Computed values

ZnTe in F-43m, B on Zn's site, charge +1, no free-carrier scattering, 1e20 defects/cm³ by HSE06 (partly with r²SCAN force constants) + T-matrix and Boltzmann transport (remark: the same calculation in r2SCAN missed its lab check on dopants that give free carriers; the defect's scattering is probably a little low) -> 300 K lattice thermal conductivity with phonon MFPs boundary-limited to 20 nm 2.44 W/mK, 300 K lattice thermal conductivity with phonon MFPs boundary-limited to 100 nm 4.90 W/mK, 300 K lattice thermal conductivity with phonon MFPs boundary-limited to 1000 nm 9.61 W/mK
zincblende GaP in No. 216, Pd atom occupying a Ga lattice site, total magnetic moment 3 μB for q = 0 and 2 μB for q = -1 by DD-r²SCAN + one-dimensional multiphonon theory with HSE06 coupling (remark: the spin is unsure; from an extrapolated curve; other routes probably dominate; such values missed their lab check badly, and real capture can be far faster) -> direct multiphonon hole capture cross-section at room temperature, charge state -1 2.4e-20 cm²
bare Al(111), N atom (bonded to 2 C and Hf, and to Al of the surface; one of 2 alike) of intact adsorbed Hf(NEtMe)4, coverage 0.69 per nm² by r²SCAN+rVV10 -> distance from N to its nearest bonded C neighbour 1.48 Å, longest N–C bond length 1.49 Å, d(N–Hf) 2.37 Å, N–Al(surf) bond length 1.98 Å, z coordinate relative to the highest non-hydrogen atom of the slab without adsorbate 2.6 Å
3C-SiC in F-43m, Be on Si's site, net spin 2 μB at charge 0 and 1 μB at charge -1 by HSE06 (remark: the spin is unsure; such energies were too low in their lab check) -> E$_{em}$^vert (e⁻ capture, initial q = 0) 1.30 eV, vertical absorption energy for exciting a valence band electron to the defect at charge 0 0.92 eV
amorphous In-Ga-Zn oxide (In:Ga:Zn = 1:2:1), O atom (bonded to 1 In and 2 Ga; 2.69 Å from the defect) at an O vacancy (charge +2; the missing O was bonded to 1 In, 1 Ga and 2 Zn; nearest metals Ga at 2.5 Å, In at 2.6 Å, Zn at 2.6 Å, Zn at 3.4 Å and Ga at 3.5 Å) by HSE06 on r²SCAN geometries (remark: such values missed their lab check; a learned potential made the glass) -> electric quadrupole coupling constant C_Q of the O-17 nucleus 4.89 MHz
hexagonal GaN, pair made of a Fe atom occupying a Ga lattice site and a native N interstitial, charge +2, spin 2, about C1 symmetry, nucleus: Ga with 4 N at 1.93 to 1.97 Å, 3.19 Å from the atom with the most spin by PBEsol on HSE06 geometries (remark: may be spin-contaminated; the isotropic part lacks core polarization) -> Fermi contact term for ⁶⁹Ga 11.9 MHz, axial hyperfine coupling constant b of ⁶⁹Ga (with A∥ = a + 2b) 1.35 MHz
polar orthorhombic (Pca21) Hf0.5Zr0.5O2 with Eu on 18.8% of the cation sites and compensating vacancies on 4.69% of the O sites, stress-free, one quasi-random Hf13Zr13Eu6O61 cell, uniform polarization reversal through the tetragonal structure by HSE06 on r²SCAN+rVV10 geometries (remark: not checked against measurements; the polar phase is strongly distorted; a more distorted form of the stress-free polar phase is lower; the tetragonal structure is distorted; the reversed state isn't stable) -> ΔE‡ to reach the t phase 5.0 meV per formula unit
amorphous HfO2 with 6.7 OH per nm², O atom (in C4H13HfN2O; bonded to H and Hf; accepting 2 H bonds from O) of the adsorbed product of the step O-Hf(NMe2)3* + H2O → O-Hf(NMe2)2(OH)* + HNMe2 (earlier: Hf(NMe2)4 binds at O-H and loses NMe2 as HNMe2), coverage 0.84 per nm² by HSE06 ΔSCF on r²SCAN+rVV10 geometries (remark: not checked against measurements; one small patch, and a learned potential made the glass; the product may have lower forms) -> O 1s BE shift from O with 2 bonded H neighbors in H$_{2}$O vapor -3.87 eV
cathodic half-reaction [TiF$_{2}$(OH)$_{3}$(H$_{2}$O)]⁻ + H⁺ + e⁻ → [TiF$_{2}$(OH)$_{2}$(H$_{2}$O)$_{2}$]⁻ in aqueous medium by PBE0-D3(BJ)/SMD//B3LYP-D4 with 12 explicit outer waters (remark: the method's mean absolute error on like measurements is 0.19 V) -> E⁰ vs. standard hydrogen electrode -0.19 V
ordered AlSb$_{0.125}$As$_{0.875}$ in No. 216, B atom occupying an As lattice site, ordered-alloy cell, site 4b, Al coordination number 4, mean interatomic distance to these Al atoms 2.48 Å by r2SCAN -> minimum B–Al interatomic distance in charge state -2 2.10 Å, Δr(B) from the lattice site, q = -2 0.02 Å
ZnSe (F-43m) at a substitutional Ga doping level of 6.9×10²⁰ cm⁻³ (Zn-site dopant fraction x = 3.12%), ordered array of charge-neutral dopants, undoped r2SCAN cell parameters, dopant point group -43m by r2SCAN (remark: not checked against measurements) -> average distance from Ga to its nearest neighbors 2.562 Å, Ga off-centering distance 0.00 Å, total magnetic moment per dopant 0.92 μB, mean NN distance d$_{NN}$ of the replaced atom (undoped host) 2.454 Å
alpha-AlF$_{3}$ (01$\bar{1}$2), 6-fold coordinated site, top Al atom (originally bonded to 6 F) carrying 2 CO, periodic surface cell, 1.92 nm² in area by r²SCAN+rVV10 (remark: a state may be metastable) -> net Bader charge on the Al atom 2.63 e, total ligand charge from Bader analysis -0.04 e, displacement of the Al atom away from the surface -0.05 Å, shortest Al–surface bond length 1.73 Å, CN of Al to the surface (remaining bonds, excluding ligands) 4